- the gas-phase reaction Al(EtCp)I2 → AlHI2 + cyclo[C(CHCH3)CHCHCHCH]: ωB97M-V//PBE0-D3(BJ) (remark: not checked against measurements) molar reaction enthalpy at 298 K 200.1 kJ/mol
- gas-phase reaction Al(CH3CH(CH2)CH3)Cl2 → Al(CH3)Cl2 + CH3CHCH2: r²SCAN-D4//PBE0-D3(BJ) (remark: not checked against measurements) molar reaction enthalpy at 298 K 79.7 kJ/mol